DFT results

compound, space group, system, method, electronic DOS in a window of about ±0.4 eV centered on the Fermi energy [states/eV per atom]
Sr4AlGaTe8, Pm, -, DFT (LDA), 0.093
tetragonal InPd7Sb2, I4/mmm, "neutral palladium monovacancy (V_Pd) (8-fold site), 30-atom cell", DFT-PBEsol, 0.364